DFT results

Within r2SCAN + Boltzmann transport, Ni<sub>3</sub>Sn<sub>4</sub> (C2/m, no. 12) (remark: this method missed its lab check) is found to have a phonon-limited electrical resistivity along the a axis at 373 K, ρ<sub>xx</sub> of 26.1 μΩ cm, an intrinsic (phonon) resistivity ρ<sub>yy</sub> along b at 373 K of 11.9 μΩ cm, an intrinsic (phonon) electrical resistivity ρ<sub>zz</sub> at 373 K of 21.7 μΩ cm, a ρ<sub>xz</sub> at 373 K (phonon-limited) of 8.06 μΩ cm and a phonon-limited electrical resistivity at 373 K, averaged over directions of 16.7 μΩ cm.